rVV10 run on Ti2Sn3S7Se3 (P3m1), +1.5% uniaxial strain along [11-20], other dimensions held finished: uniaxial stress, positive in tension = 1.608 GPa
GGA-PBEsol run on AgBr4Cu2 (I-4) (remark: without LO-TO splitting) finished: highest zone-center phonon = 197 cm-1
revTPSS run on AsGeNa (P63mc) finished: formation energy = -0.32 eV/atom
r2SCAN+rVV10+SOC run on Ga2InP3 (C222) (remark: doubtful: it includes the strain energy of another functional's geometry) finished: formation energy = -0.44 eV/atom
r²SCAN run on As4Nb3Ta (C2) finished: density = 8.995 g/cm³, mean distance to the nearest neighbour = 2.620 Å, lattice constant a = 4.883 Å, lattice constant b = 11.76 Å, lattice constant c = 4.883 Å, β of the conventional cell = 90.09 °
rev-vdW-DF2 run on hexagonal GePd2, -3% biaxial strain parallel to (0001) finished: calculated band gap = 0.00 eV
HSE run on CdSn8Zn3 (Pm-3m) finished: volume = 26.1 Å³/atom
rMGGAC run on CsSbZn (P-6m2) finished: hole mass (harmonic mean over directions) = 0.205 m_e
r²SCAN run on InZr8 (I4/mmm) finished: density of states within about 0.2 eV of the Fermi level = 1.037 states/eV per atom
GGA-PBEsol run on CuHfNiRh (Pmmm) finished: density of states within about 0.2 eV of the Fermi level = 0.293 states/eV per atom, mean Fermi velocity = 2.879 10⁵ m/s
r²SCAN run on AsCaGaO (P63mc), constrained to the CaAlAsO lattice finished: static dielectric constant = 12.8
r²SCAN run on Cl6LiRb2Sb (Fm-3m) finished: volume = 27.8 Å³/atom